Compound  Symmetry  Case  Method  Result
Co2AgNi  P4/mmm  -  PBEsol+DMFT  largest long-lived d-shell local moment in the paramagnetic state 1.470 Bohr magnetons; max. d-shell μ_inst 1.800 Bohr magnetons; quasiparticle mass renormalization 4.779
MnCo2InN  P4/mmm  -  PBEsol+DMFT  largest long-lived d-shell local moment in the paramagnetic state 2.668 Bohr magnetons; max. d-shell μ_inst 3.037 Bohr magnetons
Mn6FeGaO2  Fm-3m  -  PBEsol+DMFT  largest long-lived d-shell local moment in the paramagnetic state 2.664 Bohr magnetons; max. d-shell μ_inst 3.100 Bohr magnetons
BaNbS3  Pm-3m  -  PBEsol+DMFT  largest long-lived d-shell local moment in the paramagnetic state 0.189 Bohr magnetons; max. d-shell μ_inst 1.694 Bohr magnetons; quasiparticle mass renormalization 1.144
Mn5B2Ga  I4/mcm  with the lattice vectors of Mn5B2Si  PBEsol+DMFT  largest long-lived d-shell local moment in the paramagnetic state 1.048 Bohr magnetons; max. d-shell μ_inst 2.186 Bohr magnetons; quasiparticle mass renormalization 2.434
CoV  Pm-3m  -0.5% uniaxial deformation along [110]  PBEsol+DMFT  largest long-lived d-shell local moment in the paramagnetic state 0.738 Bohr magnetons; max. d-shell μ_inst 1.955 Bohr magnetons; quasiparticle mass renormalization 2.052
Rh3CuZn4  Cmcm  -  PBEsol+DMFT  largest long-lived d-shell local moment in the paramagnetic state 0.040 Bohr magnetons; max. d-shell μ_inst 1.037 Bohr magnetons; quasiparticle mass renormalization 1.084
Ca2NbO4  I4/mmm  with the lattice vectors of Sr2NbO4  PBEsol+DMFT  largest long-lived d-shell local moment in the paramagnetic state 0.393 Bohr magnetons; max. d-shell μ_inst 1.499 Bohr magnetons; quasiparticle mass renormalization 1.437